Simulation summary

Hg6ZnSeTe6 [R3m] (+1% biaxial strain in the (0001) plane) was studied in DFT-PBE, where its relative change in the (0001) interplanar spacing equals -0.734 %.
InGaNSb [P3m1, No. 156] (+1% (0001) biaxial strain) was studied in DFT-PBEsol, where its relative change in the (0001) interplanar spacing equals -0.700 %.
Within DFT-PBEsol, InGa<sub>4</sub>YN<sub>6</sub> [P3m1, No. 156] (-1% (0001) biaxial strain) is found to have a relative change in the (0001) interplanar spacing of 0.605 %.
Within rVV10, GeSb<sub>2</sub>S<sub>2</sub>Te<sub>2</sub> [R3m, No. 160] (+3% (0001) biaxial strain) is found to have a relative change in the (0001) interplanar spacing of -3.254 %.
Within DFT-PBE, HfSiC<sub>2</sub> [R3m, No. 160] (+1.5% (0001) biaxial strain) is found to have a relative change in the (0001) interplanar spacing of -0.788 %.
Within DFT-PBE, RuNi<sub>2</sub>AgAl<sub>4</sub> [R-3m, No. 166] (+3.6% (0001) biaxial strain) is found to have a relative change in the (0001) interplanar spacing of -2.251 %.
rhombohedral Sb [R-3m] (+0.5% biaxial strain in the (0001) plane) was studied in DFT-PBEsol, where its relative change in the (0001) interplanar spacing equals -0.500 %.
MgCdZnS3 [P3m1] (-1.2% biaxial strain in the (0001) plane) was studied in DFT-PBE, where its relative change in the (0001) interplanar spacing equals 0.864 %.